HSEsol run on MgB4 (Pnma), Ta replacing Mg, 1 out of 8 (remark: doubtful: the moment doesn't fit the electron count, so bands are partly filled on this k-mesh) finished: computed gap between filled and empty levels = 0.000 eV, net spin moment of the cell = 0.750 μB, largest spin moment on one atom = 0.333 μB
sX-LDA run on RbH4VO2F4 (C2/c), neutral O vacancy, supercell of 24 atoms finished: computed gap between filled and empty levels = 4.548 eV, net spin moment of the cell = 4 μB, largest spin moment on one atom = 1.938 μB